First-principles data

When YCoB5O10 (space group P21/c) is calculated with r2SCAN+U, the elastic stiffness constant C11 is 227 GPa, the elastic stiffness constant C12 is 106 GPa, the elastic stiffness constant C13 is 136 GPa, the elastic stiffness constant C22 is 274 GPa, the elastic stiffness constant C23 is 120 GPa and the elastic stiffness constant C33 is 281 GPa.

When BaCoO2 (space group P3121) is calculated with r2SCAN+U, the elastic stiffness constant C11 is 132 GPa, the elastic stiffness constant C12 is 75.4 GPa, the elastic stiffness constant C13 is 69.7 GPa, the elastic stiffness constant C33 is 125 GPa, the elastic stiffness constant C44 is 36.6 GPa and the elastic stiffness constant C14 is -1.2 GPa.

We ran r2SCAN on V3Mn8Ga (space group P3m1) and found that its elastic stiffness constant C11 is 160 GPa, its elastic stiffness constant C12 is 7.0 GPa, its elastic stiffness constant C13 is 31.5 GPa, its elastic stiffness constant C33 is 223 GPa, its elastic stiffness constant C44 is 51.6 GPa and its elastic stiffness constant C14 is 3.2 GPa.

When SrLaGa4 (space group P6/mmm) is calculated with r2SCAN, the elastic stiffness constant C11 is 147 GPa, the elastic stiffness constant C12 is 29.2 GPa, the elastic stiffness constant C13 is 21.2 GPa, the elastic stiffness constant C33 is 97.2 GPa and the elastic stiffness constant C44 is 36.0 GPa.

When Ti2Ni2Pd (space group P4/mbm) is calculated with r2SCAN, the elastic stiffness constant C11 is 288 GPa, the elastic stiffness constant C12 is 134 GPa, the elastic stiffness constant C13 is 139 GPa, the elastic stiffness constant C33 is 236 GPa, the elastic stiffness constant C44 is 76.7 GPa and the elastic stiffness constant C66 is 92.9 GPa.

When Er2NiAs2 (space group P63/mmc) is calculated with r2SCAN, the elastic stiffness constant C11 is 188 GPa, the elastic stiffness constant C12 is 86.3 GPa, the elastic stiffness constant C13 is 69.2 GPa, the elastic stiffness constant C33 is 144 GPa and the elastic stiffness constant C44 is 66.3 GPa.

We ran r2SCAN+rVV10 on La(H2PO2)3·H2O (space group P-1) and found that its elastic stiffness constant C44 is 7.7 GPa, its elastic stiffness constant C55 is 5.2 GPa, its elastic stiffness constant C66 is 9.4 GPa, its elastic stiffness constant C14 is 0.3 GPa, its elastic stiffness constant C15 is -2.1 GPa and its elastic stiffness constant C16 is -0.5 GPa.

When YScIn2O6 (space group R3) is calculated with r2SCAN, the elastic stiffness constant C11 is 285 GPa, the elastic stiffness constant C12 is 153 GPa, the elastic stiffness constant C13 is 114 GPa, the elastic stiffness constant C33 is 218 GPa, the elastic stiffness constant C44 is 68.1 GPa and the elastic stiffness constant C14 is 6.6 GPa.